Calculated properties

[rev-vdW-DF2] SiOC(CH3)(CHC(CH3)(O)) adsorbed on Si-terminated CoSi2(111) (remark: this method missed its lab check): energy of formation from CH4(g), H2O(g), SiH4(g) and H2(g) = 3.85 eV
[HISS] F on O's site in amorphous InGaZnO4 of low density (4.75 g/cm³), at an O site originally bonded to Ga at 1.88 Å, In at 2.10 Å, In at 2.22 Å, Zn at 2.47 Å, Fermi level at the conduction band minimum, against ½F2 and ½O2 (remark: a learned potential made the glass; not checked against measurements; one site in one model; may include the glass's own relaxation): energy required to form the defect in charge state +1 = -0.23 eV, energy required to form the defect in charge state -1 = 0.04 eV
[HISS] an O vacancy near the interface of amorphous Al2O3 on amorphous InGaZn4O7, 3.0 Å into the amorphous Al2O3 from interface 2, at a site bonded to 3 Al, Fermi level at the VBM of amorphous InGaZn4O7, against O2 molecules (remark: one site in one model; not checked against measurements): formation energy of the +1 charge state = 3.77 eV, formation energy of the 0 charge state = 6.98 eV
[r2SCAN+rVV10//rev-vdW-DF2] CH3C(CH2)N adsorbed on Ni(111) (remark: the same calculation in rev-vdW-DF2 missed its lab check): formation energy w.r.t. CH4(g) + NH3(g) + H2(g) = 2.73 eV